Relaxed structures from a DFT study of Ba on Ge's site in GeSi3 (P-4m2)

They can include metastable forms and reference structures, such as a clean host or a free molecule. Learned potentials proposed many of the starting structures, and made any amorphous part.

A periodic cell (BaGe11Si36), relaxed in DD-RSH-CAM:
48
Lattice="-3.8855 -7.7711 -5.4926 3.8855 -7.7711 5.4926 -7.7711 3.8855 5.4926" pbc="T T T"
Si -5.874 -5.755 -2.742
Si -2.014 -5.7 -2.72
Si -1.893 -9.681 -2.631
Si -1.967 -11.674 -1.376
Si -5.854 -7.687 -1.406
Si -1.948 -7.658 -1.424
Si -5.838 -3.81 -1.431
Si -1.988 -3.776 -1.398
Ge -0.02 -7.795 -0.008
Ge -3.887 -7.734 -0.042
Ba -10.886 -4.622 0.02
Ge -3.909 -3.871 0.004
Ge -0.058 -3.948 0.008
Ge -7.703 -3.81 0.04
Ge -0.054 -11.725 0.052
Si -3.946 -1.907 1.34
Si -3.918 -9.662 1.379
Si -0.03 -9.742 1.362
Si -0.054 -5.87 1.404
Si -7.803 -5.812 1.394
Si -3.932 -5.816 1.39
Si -7.858 -1.861 1.422
Si -0.063 -13.644 1.455
Si -0.053 -2.761 2.109
Si -5.884 -9.576 2.683
Si -1.969 -9.647 2.718
Si 1.865 -9.614 2.746
Si -1.997 -5.793 2.737
Si 1.869 -5.811 2.75
Si -5.874 -1.894 2.726
Si -5.869 -5.787 2.754
Si -2.084 -1.875 2.799
Si -4.968 -11.593 3.39
Si -5.897 -7.719 4.117
Si -1.958 -7.731 4.066
Si 2.046 -7.706 4.084
Si -2.016 -3.852 4.093
Si -5.857 -3.834 4.068
Si -5.857 0.033 4.099
Ge 0.046 -7.771 5.389
Ge -3.907 -7.734 5.469
Ge -3.942 -3.875 5.519
Ge -0.054 -3.872 5.503
Ge -3.908 0.018 5.492
Si 0.014 -5.869 6.832
Si -3.967 -5.818 6.896
Si -3.97 -1.92 6.89
Si -1.941 -5.874 8.126
